{"compound": "tetragonal Ti2Pt2GaBi", "space_group": "I-42d", "system": "(001) slab, half a plane of Pt termination above Ti", "method": "r2SCAN meta-GGA", "surface energy [J/m²]": 1.82}
{"compound": "triclinic CeHf3O8", "space_group": "P-1", "system": "Al atom occupying a Hf lattice site, site 2i at 0.23 0.71 0.99", "method": "HSE06 hybrid DFT", "transition level above valence band (+1/-1) [eV]": 1.17, "transition level below conduction band (+1/-1) [eV]": 2.75}
{"compound": "monoclinic HfO2", "space_group": "P21/c", "system": "C on O's site next to interstitial H", "method": "HSE06 hybrid DFT", "remark": "C_O–H_i(+5) may not be converged", "transition level above valence band (+5/+3) [eV]": 2.05, "transition level below conduction band (+5/+3) [eV]": 3.63}
{"compound": "rhombohedral MgCdO2", "space_group": "R-3m", "system": "H in an interstitial position, in the growth that favours it most", "method": "r2SCAN with HSE06 band edges", "formation energy with Fermi level at valence band top (charge +1) [eV]": -0.84, "formation energy with Fermi level at valence band top (charge 0) [eV]": 2.08}
{"compound": "witherite (BaCO3)", "space_group": "Pnma", "system": "Cl on O's site, site 4c at 0.09 0.25 0.6, in the growth that favours it most", "method": "r2SCAN with HSE06 band edges", "formation energy with Fermi level at valence band top (charge +1) [eV]": -0.27, "formation energy with Fermi level at valence band top (charge 0) [eV]": 2.67, "formation energy with Fermi level at valence band top (charge -1) [eV]": 6.34}
{"compound": "monoclinic Ga2O3", "system": "Si atom occupying a Ga lattice site complexed with a S atom occupying an O lattice site", "method": "HSE06 hybrid DFT", "remark": "S_O–Si_Ga(+5) has rearranged away from the named sites; S_O–Si_Ga(+5) may not be converged; the host may rearrange around S_O–Si_Ga(+5)", "transition level above valence band (+5/+3) [eV]": 0.98, "transition level below conduction band (+5/+3) [eV]": 3.20}
{"compound": "B20 FeGe", "space_group": "P2_13", "system": "dilute B atom occupying a Ge lattice site", "method": "r2SCAN meta-GGA", "heat of solution at saturation [eV]": 1.58, "change of volume [Å³ per solute atom]": -8.0}
{"compound": "cubic TiCoPtZn", "space_group": "F-43m", "system": "(100) slab, half a plane of CoPt termination above TiZn", "method": "r2SCAN meta-GGA", "outer atoms move out from slab middle (Co) [Å]": -0.24, "outer atoms move out from slab middle (Pt) [Å]": -0.20}
{"compound": "cubic RhPSe", "space_group": "P2_13", "system": "Cl atom occupying a Se lattice site, in the growth that favours it most", "method": "r2SCAN with HSE06 band edges", "remark": "further charges may be stable", "formation energy with Fermi level at valence band top (charge +1) [eV]": 0.39, "formation energy with Fermi level at valence band top (charge 0) [eV]": 2.04}
{"compound": "monoclinic WO3", "space_group": "P2_1/c", "system": "C atom occupying a W lattice site", "method": "r2SCAN with HSE06 band edges", "transition level above valence band (+2/-2) [eV]": 1.74, "transition level below conduction band (+2/-2) [eV]": 1.35}
{"compound": "monoclinic SrCa3Hf4O12", "space_group": "Pm", "system": "missing Sr atom, in the growth that favours it most", "method": "r2SCAN with HSE06 band edges", "remark": "further charges may be stable", "formation energy with Fermi level in mid gap [eV]": 0.02}
{"compound": "hexagonal CaZnOS", "space_group": "P6_3mc", "system": "missing Ca atom", "method": "r2SCAN with HSE06 band edges", "unpaired electrons (charge +4)": 0.00, "unpaired electrons (charge -1)": 1, "unpaired electrons (charge -2)": 0.00}
{"compound": "monoclinic GaAl2As3", "space_group": "Cc", "system": "(33-1) slab, GaAl2As3 termination above GaAl2As3", "method": "r2SCAN meta-GGA", "mean surface energy [J/m²]": 0.81, "empty surface states below conduction bottom [eV]": 0.52, "mean tensile surface stress averaged over directions [N/m]": 0.6}
{"compound": "monoclinic TiO(SO4)", "space_group": "C2/c", "system": "(021) slab, O (out of TiO) termination above half a plane of O, S (out of O2S), 2 O, O, Ti, O, half a plane of O and S, from the bulk band edges", "method": "r2SCAN meta-GGA", "electron affinity [eV]": 7.11}
{"compound": "beta-Si3N4", "system": "H in an interstitial position complexed with a C atom occupying a Si lattice site", "method": "r2SCAN meta-GGA", "binding energy (positive if they attract) (C_Si(0) + H_i(+1) → C_Si–H_i(+1)) [eV]": 1.06, "binding energy (positive if they attract) (C_Si(0) + H_i(-1) → C_Si–H_i(-1)) [eV]": 1.98, "binding energy (positive if they attract) (C_Si(-2) + H_i(-1) → C_Si–H_i(-3)) [eV]": 1.33}
{"compound": "monoclinic CoAs2", "space_group": "P2_1/c", "system": "(100) slab, As termination above Co, from the bulk band edges", "method": "r2SCAN meta-GGA", "electron affinity [eV]": 4.67}